Simulation summary

When Li<sub>4</sub>Co<sub>3</sub>Fe(PO<sub>4</sub>)<sub>4</sub> (space group Pm, no. 6) (temperature: 300) is calculated with Boltzmann equation in PET-OMat, on a structure that the potential relaxed and DFT didn't (remark: without scattering by spins), the κ<sub>ph</sub>,b (300 K, MLIP + BTE) is 2.63 W/m-K and the lattice contribution to the c-axis thermal conductivity at 300 K from Boltzmann transport theory with a machine learning potential (MLP) is 1.91 W/m-K. When Gd<sub>2</sub>HfO<sub>5</sub> (gadolinium hafnium oxide) (space group Cmcm, no. 63) (temperature: 300) is calculated with Boltzmann equation in PET-OMat, on a structure that the potential relaxed and DFT didn't (remark: without scattering by spins), the κ<sub>ph</sub>,b (300 K, MLIP + BTE) is 5.49 W/m-K and the lattice contribution to the c-axis thermal conductivity at 300 K from Boltzmann transport theory with a machine learning potential (MLP) is 8.66 W/m-K. When BaMnTeO<sub>6</sub> (space group P312, no. 149) (temperature: 300) is calculated with Boltzmann equation in PET-OMat, on a structure that the potential relaxed and DFT didn't (remark: without scattering by spins), the κ<sub>ph</sub>,b (300 K, MLIP + BTE) is 6.58 W/m-K and the lattice contribution to the c-axis thermal conductivity at 300 K from Boltzmann transport theory with a machine learning potential (MLP) is 3.62 W/m-K. We ran Boltzmann equation in PET-MAD, on a structure that the potential relaxed and DFT didn't on Ba<sub>2</sub>GeSe (space group Cmcm, no. 63) (temperature: 300) (remark: without scattering by electrons; metallic, and in good metals electrons carry most of the heat; the lattice part leaves out scattering by electrons, so may be too high) and found that its κ<sub>ph</sub>,b (300 K, MLIP + BTE) is 1.63 W/m-K and its lattice contribution to the c-axis thermal conductivity at 300 K from Boltzmann transport theory with a machine learning potential (MLP) is 3.29 W/m-K. We ran Boltzmann equation in PET-OMat, on a structure that the potential relaxed and DFT didn't on Co<sub>2</sub>FeO<sub>4</sub> (cobalt iron oxide) (space group Imma, no. 74) (temperature: 300, grain: 50) (remark: without scattering by spins) and found that its κ<sub>ph</sub>,b (300 K, MLIP + BTE) is 26.00 W/m-K, its lattice contribution to the c-axis thermal conductivity at 300 K from Boltzmann transport theory with a machine learning potential (MLP) is 26.69 W/m-K and its direction-averaged κ<sub>L</sub> for 50 nm grains at 300 K from the phonon BTE with an MLIP is 9.49 W/m-K. We ran Boltzmann equation in PET-OMat, on a structure that the potential relaxed and DFT didn't on Gd3YO6 (space group R-3) (temperature: 300) (remark: without scattering by spins) and found that its κ<sub>ph</sub>,b (300 K, MLIP + BTE) is 7.74 W/m-K and its lattice contribution to the c-axis thermal conductivity at 300 K from Boltzmann transport theory with a machine learning potential (MLP) is 7.20 W/m-K. When Gd3InO6 (space group R-3) (temperature: 300) is calculated with Boltzmann equation in PET-OMat, on a structure that the potential relaxed and DFT didn't (remark: without scattering by spins), the κ<sub>ph</sub>,b (300 K, MLIP + BTE) is 8.20 W/m-K and the lattice contribution to the c-axis thermal conductivity at 300 K from Boltzmann transport theory with a machine learning potential (MLP) is 7.31 W/m-K. We ran Boltzmann equation in PET-OMat, on a structure that the potential relaxed and DFT didn't on V3Si2O8 (space group P21/c) (temperature: 300, grain: 20) (remark: without scattering by spins) and found that its κ<sub>ph</sub>,b (300 K, MLIP + BTE) is 13.49 W/m-K, its lattice contribution to the c-axis thermal conductivity at 300 K from Boltzmann transport theory with a machine learning potential (MLP) is 13.39 W/m-K and its direction-averaged κ<sub>L</sub> for 20 nm grains at 300 K from the phonon BTE with an MLIP is 4.18 W/m-K. When FeB2O4 (space group P-1) (temperature: 300) is calculated with Boltzmann equation in PET-OMat, on a structure that the potential relaxed and DFT didn't (remark: without scattering by spins), the κ<sub>ph</sub>,b (300 K, MLIP + BTE) is 9.51 W/m-K and the lattice contribution to the c-axis thermal conductivity at 300 K from Boltzmann transport theory with a machine learning potential (MLP) is 14.57 W/m-K. When rhombohedral FeF3 (space group R-3c) (temperature: 300) is calculated with Boltzmann equation in PET-OMat, on a structure that the potential relaxed and DFT didn't (remark: without scattering by spins), the κ<sub>ph</sub>,b (300 K, MLIP + BTE) is 5.28 W/m-K and the lattice contribution to the c-axis thermal conductivity at 300 K from Boltzmann transport theory with a machine learning potential (MLP) is 7.59 W/m-K. When CuCrSbO<sub>6</sub> (space group P4<sub>2</sub>nm, no. 102) (temperature: 300) is calculated with Boltzmann equation in PET-OMat, on a structure that the potential relaxed and DFT didn't (remark: without scattering by spins), the κ<sub>ph</sub>,b (300 K, MLIP + BTE) is 11.20 W/m-K and the lattice contribution to the c-axis thermal conductivity at 300 K from Boltzmann transport theory with a machine learning potential (MLP) is 12.43 W/m-K.